Simulation summary

| compound | symmetry | case | method | remark | result |
|---|---|---|---|---|---|
| Ca3SiO | Imma | - | MACE-MPA-0 (machine-learned potential) | - | formation energy per atom -1.5 eV per atom |
| Cu3NiCo | Imm2 | at p = 10 GPa | GGA-PBEsol | - | DOS within ~0.2 eV of EF 0.949 states/eV per atom; spin polarization near EF -59.94 %; highest spin moment of any atom 1.492 Bohr magnetons |
| Cu2SiSe4 | I-42m | +2.4% equibiaxial strain in (110) | HSE | - | calculated band gap 0.0 eV |
| PdPt2La3Mg3 | P-62m | - | OFR2 | doubtful: it includes the strain energy of another functional's geometry | formation energy per atom -0.8 eV per atom |